Simulation summary

## ThMn2Si2 (I4/mmm)
r2SCAN meta-GGA results
computed band gap with spin-orbit coupling: 0.00 eV

## LaCuSn (F-43m)
r2SCAN meta-GGA results
computed band gap with spin-orbit coupling: 0.00 eV

## U2NpPuS4 (P-1)
r2SCAN meta-GGA results
computed band gap with spin-orbit coupling: 0.00 eV

## Ag2BiSbTe4 (P2/m)
HSE06 hybrid DFT results
computed band gap with spin-orbit coupling: 0.00 eV